DFT results

With PET-OMAD-S (machine-learned potential), we obtain for Pt4Ag5 [I4/mmm] a lowest ω_opt(Γ) (< 0 if imaginary) of 93.54 cm-1. With GGA-PBEsol, we obtain for Al5Co4Ru [P4/mmm, tetragonal] a lowest ω_opt(Γ) (< 0 if imaginary) of 99.87 cm-1. Calculations on Au2BrI [P42cm, tetragonal] with rVV10 yield a lowest ω_opt(Γ) (< 0 if imaginary) of 20.77 cm-1. Calculations on In2TeSe [P63mc, hexagonal] with vdW-DF2 yield a lowest ω_opt(Γ) (< 0 if imaginary) of 12.43 cm-1. Calculations on AuPt5Ca6 [Immm, orthorhombic] with GGA-PBEsol yield a lowest ω_opt(Γ) (< 0 if imaginary) of 22.74 cm-1. Calculations on CuPdLa2Ge2 [P-6m2, hexagonal] with GGA-PBEsol yield a lowest ω_opt(Γ) (< 0 if imaginary) of 22.39 cm-1. With GGA-PBEsol, we obtain for Cu2SiSe3 [Imm2] a lowest ω_opt(Γ) (< 0 if imaginary) of 51.74 cm-1. With MACE-MPA-0 (machine-learned potential), we obtain for CoFe2Mn2 [R-3m, rhombohedral] a lowest ω_opt(Γ) (< 0 if imaginary) of 59.76 cm-1. With MEAM (force field), we obtain for PtCu5 [P2/m] a lowest ω_opt(Γ) (< 0 if imaginary) of 73.22 cm-1. Calculations on AlZn5Ag4 [P4/mmm, tetragonal] with GGA-PBEsol yield a lowest ω_opt(Γ) (< 0 if imaginary) of 25.02 cm-1. Calculations on BiInTe2 [R3m, rhombohedral] with GGA-PBEsol yield a lowest ω_opt(Γ) (< 0 if imaginary) of 48.19 cm-1. With GGA-PBEsol, we obtain for In3AuBa [I4mm, tetragonal] a lowest ω_opt(Γ) (< 0 if imaginary) of 44.61 cm-1. With PET-OMat-S (machine-learned potential), we obtain for MgBiS2Br [C2/m] a lowest ω_opt(Γ) (< 0 if imaginary) of 33.98 cm-1. With GGA-PBEsol, we obtain for Sc2AsS [R-3m, rhombohedral] a lowest ω_opt(Γ) (< 0 if imaginary) of 191.0 cm-1. Calculations on Au4LaBa [I-4m2, tetragonal] with GGA-PBEsol yield a lowest ω_opt(Γ) (< 0 if imaginary) of 24.00 cm-1. With PET-OMAD-S (machine-learned potential), we obtain for Cu4RuY5 [P4/mmm, tetragonal] a lowest ω_opt(Γ) (< 0 if imaginary) of 43.58 cm-1.